Calculated properties

When PCl3 adsorbed on a bare RuAl(110) slab (molecularly adsorbed at 1.00 per nm²) is calculated with rev-vdW-DF2 (remark: the same calculation in r2SCAN+rVV10 missed its lab check; at best metastable, as a reacted form is lower in r2SCAN+rVV10), the E_ad (negative values indicate attraction to the surface) is -2.44 eV.